Calculated properties

crystal & symmetry & case & theory & remark & result \\
\hline
HfTiRh$_6$ & P4/mmm & manganese atom occupying a hafnium lattice site, 1 in 4 & DFT-PBEsol & - & near-Fermi-level density of states (DOS, window half-width ≈ 0.4 eV) 0.905 states/eV per atom; spin polarisation of the electronic states near the Fermi level 5.43 %; maximum atom-resolved spin moment 2.611 μB \\
HfTiN$_2$ & R$\bar{3}$m & selenium atom occupying a nitrogen lattice site, 1 in 14 & DFT-PBEsol & - & near-Fermi-level density of states (DOS, window half-width ≈ 0.4 eV) 0.415 states/eV per atom \\
BaTiN2 & P4/nmm & neutral N vacancy (4-fold site), 32-atom cell & mBEEF & doubtful & total magnetic moment per cell 0.111 μB; maximum atom-resolved spin moment 0.016 μB \\
Hf$_2$Ge & I4/mcm & niobium atom occupying a hafnium lattice site, 1 in 16 & SOGGA & - & near-Fermi-level density of states (DOS, window half-width ≈ 0.4 eV) 0.430 states/eV per atom \\
MnCr$_2$TaO$_8$ & Cmmm & - & DFT-r2SCAN & not the ground state & formation enthalpy -2.43 eV/atom \\
ZrPt$_7$Si$_2$(100) surface & I4/mmm & 7.9 Å film & DFT-r2SCAN & - & surface energy 2.03 J m-2 \\
monoclinic AlNbO4 & C2/m & - & DFT-PBEsol & - & theoretical largest E$_g$ near the Fermi energy 3.570 eV; theoretical HOMO-LUMO gap 3.570 eV \\
K$_2$NaNbSe$_4$ & I$\bar{4}$2m & - & DFT (LDA) & - & theoretical energy band gap 1.47 eV \\
CdBiO$_3$ & R3 & - & DFT (LDA) & - & K$_0$ 117 GPa \\
In$_6$GaP$_3$Sb$_4$ & Cm & - & DFT-r2SCAN & - & formation enthalpy -0.24 eV/atom \\
Sb$_2$Se$_2$Te & Cm & - & HSE06+D3 & - & theoretical energy band gap 0.67 eV \\
In$_7$GaAs$_4$Sb$_4$ & Pm & germanium atom occupying an arsenic lattice site (site 1 of 4), 1 in 8 & DFT-HSE06 & - & theoretical HOMO-LUMO gap 0.000 eV \\
PdNb$_2$S$_6$ & C2/m & tungsten atom occupying a niobium lattice site, 1 in 6 & rVV10 & - & substitution energy E$_{sub}$ 1.60 eV \\
Ca6NiSb2 & P-62m & - & SOGGA & - & near-Fermi-level density of states (DOS, window half-width ≈ 0.4 eV) 0.610 states/eV per atom \\
NiPt3Pd8Tl4 & I4/mmm & - & MACE-MPA-0 (machine-learned potential) & - & polycrystalline shear modulus in the Voigt-Reuss-Hill approximation 38.77 GPa; aggregate Young's modulus Y (VRH) 105.7 GPa; largest normal-mode wavenumber at the simulation cell's Brillouin-zone center 158.7 cm^-1; E$_{mix}$ (ref. PtPd$_2$Tl and NiPd$_2$Tl, both P4/mmm) 2.904 meV per atom; Poisson's ratio ν$_H$ in the Hill approximation 0.363; v$_L$ (polycrystal) 3.586 km/s \\
SbS & P$\bar{3}$m1 & bismuth atom occupying an antimony lattice site (site 2 of 3), 1 in 18 & r2SCAN-L & doubtful: it includes the strain energy of another functional's geometry & substitution energy E$_{sub}$ -0.72 eV \\